Calculated properties

[r2SCAN+U] Sr2NiIrO6 (P1): volume = 12.2 Å³/atom
[r2SCAN+rVV10] monoclinic Bi2AuPtSr (P2_1/m): plasma frequency = 3.51 eV, rms Fermi velocity = 5.73 ×10⁵ m/s, resistivity times mean free path = 24.4 ×10⁻¹⁶ Ω m², lowest plasma frequency = 2.22 eV, highest plasma frequency = 4.11 eV, resistivity times mean free path along best axis = 18.0 ×10⁻¹⁶ Ω m²
[DFT-r2SCAN] tetragonal RhRu2Sc3 (P4/mmm): volume = 16.3 Å³/atom
[DFT-r2SCAN] tetragonal AlRuMg (I4mm): energy of formation = -0.37 eV/atom
[DFT-r2SCAN] tetragonal MgCa7 (I4/mmm): field gradient Vzz (Mg) = 0.10 ×10²¹ V/m², field gradient's asymmetry (Mg) = 0.00, quadrupole coupling size (Mg) = 0.498 MHz, highest NQR line (Mg) = 0.150 MHz
[DFT-r2SCAN] Ti2Cu4Zn3 (P-3m1): permittivity at 633 nm (ε1) = 0.63, permittivity at 633 nm (ε2) = 14
[DFT-r2SCAN] rhombohedral PdV2C (R-3m): states at the Fermi level per eV per atom of its element (V 3d) = 1.00, states at the Fermi level per eV per atom of its element (Pd 4d) = 0.40, states at the Fermi level per eV per atom of its element (C 2p) = 0.045
[DFT-r2SCAN] monoclinic Ga2Pd6Mn (C2/m): energy of formation = -0.51 eV/atom